DFT results

- the gas-phase reaction Rh(Me-amd)(cod) + NH3 → Rh(NH2)(cod) + HMe-amd, Me-amd: N,N'-dimethylacetamidinato, cod: 1,5-cyclooctadiene: PBE0-D3(BJ) absolute wavenumber of the transition state's imaginary normal mode 1022 1/cm, transition-state N-H bond length (bond being broken) 1.295 Å, transition-state Rh-N bond length (bond being broken) 3.190 Å, RTS(N-H) for bond formation 1.258 Å, RTS(Rh-N) for bond formation 2.072 Å
- the second intermediate in the aqueous cleavage of the Ge-Ge bond of Ge(GeH3)(OH)2-GeH3 (a cluster model of germanium) by NH2O⁻, 3 further explicit waters, etchant at 1 mol/L, associative path; at this point: with the bond broken and a new group on the center: B3LYP-D4/C-PCM germanium–germanium separation along the bond to the leaving group 4.225 Å